Calculations on Si substituting for Ga (next to 12 Ga) in AgGa7 (space group Fm-3m) (1 in 28) with r²SCAN+SOC (remark: doubtful) yield a N(E) within ~0.4 eV of E_F of 0.368 states/eV per atom.
Calculations on Nb incorporated on the Ru sublattice (NbRu) in orthorhombic RuB2 (substitution level 1/8) with HSE06 yield a N(E) within ~0.4 eV of E_F of 0.134 states/eV per atom.